DFT results

Formula  Symmetry  Case  Method  Remark  Work function [eV]  measured
TiMoN2  P-3m1  (10-10) surface, 9.8 Å film  PBE  -  4.15  -
epsilon-Ag3Sn (100) surface  Pmmn, No. 59  film 12.2 angstroms in thickness  PBE+D3(BJ)  -  4.42  -
PbSiCTe  -  neutral point defect V_Pb in a sheet, 36-atom supercell  PW91  doubtful  3.59  -
Pt5NiSi3  Amm2  (010) surface, 16.9 Å film  r2SCAN  -  5.15  -
NbSSe  R3m, No. 160  isolated sheet, number of layers: 2  optB88-vdW  doubtful  5.89  -
ordered PbS0.4Se0.4Te0.2 (11-20) surface  R-3m, No. 166  film 6.5 angstroms in thickness  PBEsol  -  4.31  -
TaTiSi2  Cmmm  (100) surface, 10.7 Å film  PBEsol  -  4.16  -
PdGe  -  slab model of the (001) surface, ca. 10 Å thick  PBE  -  4.52  -
MnCo2  P-3m1  (0001) surface, 11.9 Å film  PBEsol  doubtful  4.96  -
CsCl-type CoSi (110) surface  Pm-3m, No. 221  film 7.8 angstroms in thickness  PBE  doubtful  4.92  CoSi (P213): work function = 4.87 eV (polycrystal)
PtCdPb (100) surface  P4/nmm, No. 129  film 14.2 angstroms in thickness  PW91  -  4.08  -
PtSSe  -  point defect As_S in a sheet, with 12.5% arsenic  PBEsol  doubtful  5.67  -